Relaxed structures from a DFT study of Si2Cl6 adsorbed on Co/Si-terminated CoSi(100) precovered with 6.8 Cl per nm²

They can include metastable forms and reference structures, such as a clean host or a free molecule. Learned potentials proposed many of the starting structures, and made any amorphous part.

A slab (Cl14Co48Si50), relaxed in rev-vdW-DF2 with the first 48 atoms held:
112
Lattice="12.4992 0 0 -3.1248 9.3744 0 0 0 27.5" pbc="T T F"
Co 0 2.219 6
Co 6.25 2.219 6
Co 3.125 5.344 6
Co 9.374 5.344 6
Co 0 8.469 6
Co 6.25 8.469 6
Si 0.983 0 6.055
Si 7.232 0 6.055
Si 4.107 3.125 6.055
Si 10.357 3.125 6.055
Si 0.983 6.25 6.055
Si 7.232 6.25 6.055
Si 4.687 0.58 6.874
Si 10.937 0.58 6.874
Co 2.468 1.562 6.929
Co 8.718 1.562 6.929
Si 1.562 3.704 6.874
Si 7.812 3.704 6.874
Co -0.657 4.687 6.929
Co 5.593 4.687 6.929
Si -1.562 6.829 6.874
Si 4.687 6.829 6.874
Co 2.468 7.812 6.929
Co 8.718 7.812 6.929
Co 4.687 2.468 8.21
Co 10.937 2.468 8.21
Co 1.562 5.593 8.21
Co 7.812 5.593 8.21
Co -1.562 8.718 8.21
Co 4.687 8.718 8.21
Si 0.58 1.562 8.264
Si 6.829 1.562 8.264
Si 3.704 4.687 8.264
Si 9.954 4.687 8.264
Si 0.58 7.812 8.264
Si 6.829 7.812 8.264
Co 5.344 0 9.138
Co 11.594 0 9.138
Si 3.125 0.983 9.084
Si 9.374 0.983 9.084
Co 2.219 3.125 9.138
Co 8.469 3.125 9.138
Si 0 4.107 9.084
Si 6.25 4.107 9.084
Co -0.906 6.25 9.138
Co 5.344 6.25 9.138
Si 3.125 7.232 9.084
Si 9.374 7.232 9.084
Co 0.021 2.214 10.415
Co 6.27 2.213 10.417
Co 3.147 5.353 10.411
Co 9.393 5.353 10.411
Co 0.016 8.475 10.42
Co 6.262 8.474 10.422
Si 4.115 3.111 10.473
Si 10.364 3.112 10.47
Si 0.988 6.253 10.474
Si 7.235 6.254 10.475
Si -2.138 9.358 10.509
Si 4.11 9.357 10.515
Si 4.699 0.55 11.329
Si 10.945 0.552 11.322
Co 2.474 1.549 11.329
Co 8.721 1.55 11.333
Si 1.582 3.67 11.308
Si 7.829 3.671 11.309
Co -0.648 4.643 11.314
Co 5.601 4.643 11.32
Si -1.552 6.814 11.332
Si 4.697 6.813 11.338
Co 2.498 7.78 11.348
Co 8.745 7.781 11.344
Co 1.581 5.569 12.533
Co 7.83 5.573 12.536
Co 4.732 2.477 12.567
Co 10.982 2.48 12.56
Co -1.52 8.736 12.646
Si 9.935 4.69 12.748
Co 4.73 8.737 12.659
Si 0.599 1.523 12.833
Si 6.846 1.522 12.85
Si 3.683 4.679 12.756
Si 0.591 7.755 12.775
Si 6.841 7.756 12.783
Co -0.883 6.15 13.415
Co 5.365 6.15 13.422
Co 2.236 9.266 13.447
Co 8.494 9.271 13.43
Si 9.462 0.92 13.547
Co 2.246 3.002 13.53
Co 8.504 3.013 13.522
Si 0.114 4.008 13.524
Si 6.364 4.009 13.528
Si 3.209 0.915 13.551
Si 3.259 7.15 13.737
Si 9.518 7.156 13.732
Cl 4.23 0.31 15.418
Cl 10.559 0.374 15.399
Cl -0.6 4.883 15.39
Cl 5.657 4.878 15.402
Cl 8.709 3.295 15.635
Cl 2.346 3.144 15.673
Cl 2.705 6.696 15.714
Cl 9.024 6.798 15.745
Cl 7.305 0.379 16.99
Cl 11.131 2.21 18.368
Cl 6.466 7.767 18.405
Si 5.173 9.324 18.731
Cl 8.187 3.465 19.352
Si 9.448 1.856 19.48
Cl 3.799 8.789 20.152
Cl 9.99 1.558 21.432

A slab (Cl14Co48Si50), relaxed in rev-vdW-DF2 with the first 48 atoms held:
112
Lattice="12.4992 0 0 -3.1248 9.3744 0 0 0 27.5" pbc="T T F"
Co 0 2.219 6
Co 6.25 2.219 6
Co 3.125 5.344 6
Co 9.374 5.344 6
Co 0 8.469 6
Co 6.25 8.469 6
Si 0.983 0 6.055
Si 7.232 0 6.055
Si 4.107 3.125 6.055
Si 10.357 3.125 6.055
Si 0.983 6.25 6.055
Si 7.232 6.25 6.055
Si 4.687 0.58 6.874
Si 10.937 0.58 6.874
Co 2.468 1.562 6.929
Co 8.718 1.562 6.929
Si 1.562 3.704 6.874
Si 7.812 3.704 6.874
Co -0.657 4.687 6.929
Co 5.593 4.687 6.929
Si -1.562 6.829 6.874
Si 4.687 6.829 6.874
Co 2.468 7.812 6.929
Co 8.718 7.812 6.929
Co 4.687 2.468 8.21
Co 10.937 2.468 8.21
Co 1.562 5.593 8.21
Co 7.812 5.593 8.21
Co -1.562 8.718 8.21
Co 4.687 8.718 8.21
Si 0.58 1.562 8.264
Si 6.829 1.562 8.264
Si 3.704 4.687 8.264
Si 9.954 4.687 8.264
Si 0.58 7.812 8.264
Si 6.829 7.812 8.264
Co 5.344 0 9.138
Co 11.594 0 9.138
Si 3.125 0.983 9.084
Si 9.374 0.983 9.084
Co 2.219 3.125 9.138
Co 8.469 3.125 9.138
Si 0 4.107 9.084
Si 6.25 4.107 9.084
Co -0.906 6.25 9.138
Co 5.344 6.25 9.138
Si 3.125 7.232 9.084
Si 9.374 7.232 9.084
Co 0.021 2.214 10.415
Co 6.27 2.213 10.417
Co 3.146 5.353 10.411
Co 9.393 5.354 10.411
Co 0.015 8.475 10.42
Co 6.262 8.474 10.422
Si 4.115 3.111 10.473
Si 10.364 3.112 10.47
Si 0.988 6.254 10.474
Si 7.235 6.254 10.475
Si -2.138 9.358 10.509
Si 4.11 9.357 10.515
Si 4.699 0.551 11.329
Si 10.945 0.552 11.323
Co 2.474 1.55 11.33
Co 8.721 1.55 11.333
Si 1.582 3.671 11.309
Si 7.829 3.672 11.308
Co -0.648 4.644 11.314
Co 5.601 4.643 11.319
Si -1.552 6.814 11.332
Si 4.697 6.814 11.338
Co 2.497 7.78 11.348
Co 8.745 7.781 11.345
Co 1.58 5.57 12.533
Co 7.83 5.574 12.536
Co 4.732 2.477 12.567
Co 10.982 2.481 12.56
Co -1.519 8.736 12.648
Si 9.935 4.69 12.748
Co 4.73 8.737 12.659
Si 0.599 1.523 12.834
Si 6.846 1.523 12.849
Si 3.682 4.679 12.756
Si 0.591 7.756 12.776
Si 6.841 7.756 12.784
Co -0.884 6.151 13.416
Co 5.365 6.151 13.422
Co 2.236 9.267 13.447
Co 8.494 9.271 13.431
Si 9.463 0.92 13.547
Co 2.246 3.002 13.531
Co 8.504 3.013 13.521
Si 0.114 4.008 13.524
Si 6.364 4.009 13.528
Si 3.21 0.916 13.552
Si 3.26 7.15 13.736
Si 9.517 7.156 13.733
Cl 4.235 0.314 15.419
Cl 10.558 0.374 15.4
Cl -0.601 4.884 15.39
Cl 5.657 4.878 15.402
Cl 8.704 3.294 15.633
Cl 2.345 3.146 15.674
Cl 2.708 6.7 15.715
Cl 9.021 6.797 15.745
Cl 7.319 0.377 17.026
Cl 11.133 2.321 18.333
Cl 6.541 7.864 18.478
Si 8.339 0.025 18.77
Cl 8.172 3.558 19.294
Si 9.459 1.973 19.459
Cl 3.866 8.877 20.219
Cl 10.011 1.736 21.417

A slab (Cl14Co48Si50), relaxed in rev-vdW-DF2 with the first 48 atoms held:
112
Lattice="12.4992 0 0 -3.1248 9.3744 0 0 0 27.5" pbc="T T F"
Co 0 2.219 6
Co 6.25 2.219 6
Co 3.125 5.344 6
Co 9.374 5.344 6
Co 0 8.469 6
Co 6.25 8.469 6
Si 0.983 0 6.055
Si 7.232 0 6.055
Si 4.107 3.125 6.055
Si 10.357 3.125 6.055
Si 0.983 6.25 6.055
Si 7.232 6.25 6.055
Si 4.687 0.58 6.874
Si 10.937 0.58 6.874
Co 2.468 1.562 6.929
Co 8.718 1.562 6.929
Si 1.562 3.704 6.874
Si 7.812 3.704 6.874
Co -0.657 4.687 6.929
Co 5.593 4.687 6.929
Si -1.562 6.829 6.874
Si 4.687 6.829 6.874
Co 2.468 7.812 6.929
Co 8.718 7.812 6.929
Co 4.687 2.468 8.21
Co 10.937 2.468 8.21
Co 1.562 5.593 8.21
Co 7.812 5.593 8.21
Co -1.562 8.718 8.21
Co 4.687 8.718 8.21
Si 0.58 1.562 8.264
Si 6.829 1.562 8.264
Si 3.704 4.687 8.264
Si 9.954 4.687 8.264
Si 0.58 7.812 8.264
Si 6.829 7.812 8.264
Co 5.344 0 9.138
Co 11.594 0 9.138
Si 3.125 0.983 9.084
Si 9.374 0.983 9.084
Co 2.219 3.125 9.138
Co 8.469 3.125 9.138
Si 0 4.107 9.084
Si 6.25 4.107 9.084
Co -0.906 6.25 9.138
Co 5.344 6.25 9.138
Si 3.125 7.232 9.084
Si 9.374 7.232 9.084
Co 0.02 2.213 10.416
Co 6.271 2.214 10.415
Co 3.144 5.354 10.411
Co 9.396 5.353 10.411
Co 0.012 8.474 10.422
Co 6.265 8.475 10.421
Si 4.114 3.112 10.47
Si 10.365 3.11 10.472
Si 0.986 6.255 10.475
Si 7.237 6.254 10.473
Si -2.139 9.357 10.515
Si 4.111 9.358 10.51
Si 4.696 0.552 11.324
Si 10.948 0.551 11.329
Co 2.472 1.55 11.332
Co 8.724 1.549 11.331
Si 1.58 3.671 11.307
Si 7.832 3.67 11.308
Co -0.649 4.643 11.319
Co 5.602 4.644 11.314
Si -1.552 6.813 11.337
Si 4.697 6.815 11.333
Co 2.495 7.782 11.345
Co 8.747 7.78 11.348
Co 1.581 5.573 12.535
Co 7.83 5.57 12.533
Co 4.732 2.481 12.56
Co 10.981 2.477 12.566
Co 4.73 8.736 12.649
Si 3.685 4.69 12.748
Co -1.52 8.736 12.659
Si 0.597 1.522 12.848
Si 6.848 1.523 12.835
Si 9.932 4.679 12.754
Si 0.592 7.756 12.784
Si 6.841 7.757 12.777
Co -0.885 6.149 13.421
Co 5.366 6.151 13.416
Co 2.243 9.272 13.434
Co 8.486 9.267 13.447
Si 3.214 0.919 13.549
Co 2.254 3.012 13.518
Co 8.496 3.003 13.53
Si 0.115 4.007 13.526
Si 6.363 4.008 13.524
Si 9.46 0.916 13.554
Si 9.507 7.147 13.73
Si 3.267 7.156 13.735
Cl 10.492 0.325 15.419
Cl 4.304 0.371 15.406
Cl -0.596 4.873 15.399
Cl 5.652 4.888 15.39
Cl 2.452 3.288 15.629
Cl 8.602 3.154 15.671
Cl 8.959 6.707 15.712
Cl 2.767 6.794 15.747
Cl 1.145 0.243 17.063
Cl 4.726 2.638 18.334
Cl 0.642 3.082 18.788
Si 1.418 1.19 18.864
Cl 1.359 8.752 19.032
Si 3.701 1.235 19.414
Cl 0.441 0.109 20.304
Cl 3.878 1.662 21.409

A slab (Cl14Co48Si50), relaxed in rev-vdW-DF2 with the first 48 atoms held:
112
Lattice="12.4992 0 0 -3.1248 9.3744 0 0 0 27.5" pbc="T T F"
Co 0 2.219 6
Co 6.25 2.219 6
Co 3.125 5.344 6
Co 9.374 5.344 6
Co 0 8.469 6
Co 6.25 8.469 6
Si 0.983 0 6.055
Si 7.232 0 6.055
Si 4.107 3.125 6.055
Si 10.357 3.125 6.055
Si 0.983 6.25 6.055
Si 7.232 6.25 6.055
Si 4.687 0.58 6.874
Si 10.937 0.58 6.874
Co 2.468 1.562 6.929
Co 8.718 1.562 6.929
Si 1.562 3.704 6.874
Si 7.812 3.704 6.874
Co -0.657 4.687 6.929
Co 5.593 4.687 6.929
Si -1.562 6.829 6.874
Si 4.687 6.829 6.874
Co 2.468 7.812 6.929
Co 8.718 7.812 6.929
Co 4.687 2.468 8.21
Co 10.937 2.468 8.21
Co 1.562 5.593 8.21
Co 7.812 5.593 8.21
Co -1.562 8.718 8.21
Co 4.687 8.718 8.21
Si 0.58 1.562 8.264
Si 6.829 1.562 8.264
Si 3.704 4.687 8.264
Si 9.954 4.687 8.264
Si 0.58 7.812 8.264
Si 6.829 7.812 8.264
Co 5.344 0 9.138
Co 11.594 0 9.138
Si 3.125 0.983 9.084
Si 9.374 0.983 9.084
Co 2.219 3.125 9.138
Co 8.469 3.125 9.138
Si 0 4.107 9.084
Si 6.25 4.107 9.084
Co -0.906 6.25 9.138
Co 5.344 6.25 9.138
Si 3.125 7.232 9.084
Si 9.374 7.232 9.084
Co 0.021 2.214 10.415
Co 6.27 2.213 10.417
Co 3.147 5.353 10.411
Co 9.394 5.353 10.411
Co 0.016 8.475 10.42
Co 6.262 8.474 10.422
Si 4.115 3.111 10.473
Si 10.364 3.112 10.47
Si 0.988 6.253 10.474
Si 7.235 6.254 10.475
Si -2.138 9.358 10.509
Si 4.11 9.357 10.515
Si 4.699 0.551 11.329
Si 10.945 0.552 11.322
Co 2.474 1.549 11.33
Co 8.721 1.55 11.333
Si 1.582 3.67 11.308
Si 7.829 3.672 11.308
Co -0.648 4.643 11.314
Co 5.601 4.643 11.32
Si -1.552 6.814 11.332
Si 4.697 6.813 11.338
Co 2.498 7.78 11.348
Co 8.745 7.781 11.344
Co 1.581 5.57 12.533
Co 7.831 5.573 12.536
Co 4.732 2.477 12.567
Co 10.982 2.48 12.56
Co -1.519 8.736 12.647
Si 9.935 4.689 12.748
Co 4.73 8.737 12.659
Si 0.599 1.523 12.834
Si 6.846 1.523 12.849
Si 3.683 4.679 12.756
Si 0.592 7.756 12.776
Si 6.841 7.756 12.783
Co -0.883 6.15 13.416
Co 5.365 6.15 13.422
Co 2.237 9.267 13.447
Co 8.494 9.271 13.43
Si 9.462 0.919 13.547
Co 2.246 3.001 13.53
Co 8.504 3.013 13.522
Si 0.114 4.008 13.524
Si 6.365 4.009 13.528
Si 3.211 0.915 13.552
Si 3.26 7.15 13.736
Si 9.518 7.156 13.732
Cl 4.237 0.314 15.419
Cl 10.556 0.37 15.398
Cl -0.6 4.883 15.39
Cl 5.658 4.878 15.402
Cl 8.706 3.291 15.636
Cl 2.346 3.145 15.673
Cl 2.708 6.7 15.715
Cl 9.024 6.796 15.745
Cl 7.324 0.373 17.036
Cl 11.186 2.242 18.329
Cl 6.53 7.804 18.44
Si 5.232 9.358 18.763
Cl 8.26 3.514 19.341
Si 9.518 1.902 19.466
Cl 3.892 8.84 20.222
Cl 10.09 1.62 21.413

A slab (Cl14Co48Si50), relaxed in rev-vdW-DF2 with the first 48 atoms held:
112
Lattice="12.4992 0 0 -3.1248 9.3744 0 0 0 27.5" pbc="T T F"
Co 0 2.219 6
Co 6.25 2.219 6
Co 3.125 5.344 6
Co 9.374 5.344 6
Co 0 8.469 6
Co 6.25 8.469 6
Si 0.983 0 6.055
Si 7.232 0 6.055
Si 4.107 3.125 6.055
Si 10.357 3.125 6.055
Si 0.983 6.25 6.055
Si 7.232 6.25 6.055
Si 4.687 0.58 6.874
Si 10.937 0.58 6.874
Co 2.468 1.562 6.929
Co 8.718 1.562 6.929
Si 1.562 3.704 6.874
Si 7.812 3.704 6.874
Co -0.657 4.687 6.929
Co 5.593 4.687 6.929
Si -1.562 6.829 6.874
Si 4.687 6.829 6.874
Co 2.468 7.812 6.929
Co 8.718 7.812 6.929
Co 4.687 2.468 8.21
Co 10.937 2.468 8.21
Co 1.562 5.593 8.21
Co 7.812 5.593 8.21
Co -1.562 8.718 8.21
Co 4.687 8.718 8.21
Si 0.58 1.562 8.264
Si 6.829 1.562 8.264
Si 3.704 4.687 8.264
Si 9.954 4.687 8.264
Si 0.58 7.812 8.264
Si 6.829 7.812 8.264
Co 5.344 0 9.138
Co 11.594 0 9.138
Si 3.125 0.983 9.084
Si 9.374 0.983 9.084
Co 2.219 3.125 9.138
Co 8.469 3.125 9.138
Si 0 4.107 9.084
Si 6.25 4.107 9.084
Co -0.906 6.25 9.138
Co 5.344 6.25 9.138
Si 3.125 7.232 9.084
Si 9.374 7.232 9.084
Co 0.021 2.214 10.415
Co 6.27 2.213 10.417
Co 3.147 5.353 10.411
Co 9.394 5.353 10.411
Co 0.016 8.475 10.421
Co 6.262 8.474 10.422
Si 4.115 3.111 10.473
Si 10.364 3.112 10.47
Si 0.988 6.253 10.474
Si 7.235 6.254 10.475
Si -2.138 9.358 10.509
Si 4.11 9.357 10.514
Si 4.699 0.551 11.329
Si 10.946 0.552 11.322
Co 2.474 1.549 11.33
Co 8.722 1.55 11.333
Si 1.583 3.67 11.309
Si 7.829 3.672 11.308
Co -0.648 4.643 11.314
Co 5.601 4.643 11.319
Si -1.552 6.814 11.333
Si 4.697 6.813 11.338
Co 2.498 7.78 11.348
Co 8.746 7.781 11.344
Co 1.581 5.57 12.533
Co 7.831 5.573 12.535
Co 4.732 2.477 12.567
Co 10.982 2.48 12.56
Co -1.519 8.736 12.648
Si 9.935 4.689 12.748
Co 4.73 8.736 12.659
Si 0.599 1.523 12.834
Si 6.847 1.523 12.848
Si 3.683 4.679 12.756
Si 0.592 7.756 12.776
Si 6.841 7.755 12.783
Co -0.883 6.15 13.416
Co 5.365 6.15 13.422
Co 2.238 9.267 13.447
Co 8.494 9.27 13.431
Si 9.462 0.919 13.546
Co 2.247 3.001 13.531
Co 8.505 3.013 13.522
Si 0.114 4.008 13.524
Si 6.365 4.009 13.528
Si 3.212 0.915 13.552
Si 3.26 7.15 13.737
Si 9.518 7.155 13.732
Cl 4.24 0.315 15.42
Cl 10.554 0.368 15.398
Cl -0.6 4.883 15.39
Cl 5.658 4.878 15.402
Cl 8.705 3.289 15.635
Cl 2.345 3.146 15.674
Cl 2.711 6.702 15.716
Cl 9.024 6.796 15.745
Cl 7.329 0.374 17.057
Cl 11.21 2.259 18.304
Cl 6.553 7.823 18.453
Si 8.381 0.004 18.777
Cl 8.288 3.539 19.324
Si 9.548 1.929 19.453
Cl 3.932 8.871 20.253
Cl 10.131 1.662 21.399
